First-principles data

Formula	Space group	Theory	E_form [eV/atom]
cubic calcium hexafluorotitanate (CaTiF6)	Fm-3m	PBE0	-3.84
hexagonal strontium digermanide (SrGe2)	P6/mmm	PBE	-0.44
tetragonal SnK4Se4	P-42_1c	PBE	-1.02
orthorhombic perovskite CrCaO3	-	HSE06	-2.43
CsAgP2S6	C2	r²SCAN+rVV10	-0.54
PrRhTe	I41md	r2SCAN	-1.16
LaNCl	C2/m	r²SCAN+rVV10	-2.04
orthorhombic WCrGaO6	Pbcn	r²SCAN+U	-2.22